DFT results

Q: What does r²SCAN give for Cl solute at the (10-13)[1-210] symmetrical tilt grain boundary in hcp Ru (substitutional at a Ru site 1.3 Å from the GB plane, one solute per 0.67 nm²) (remark: this method missed its lab check)?
A: The energy of the segregated solute minus that of the solute on a substitutional site in bulk Ru is -1.41 eV.